CaCd2ZnO4 in Pm / SevenNet-0 (machine-learned potential) / atomic volume 16 Å³/atom
GaScBN3 in P3m1 / PET-OMat-S (machine-learned potential) / atomic volume 11 Å³/atom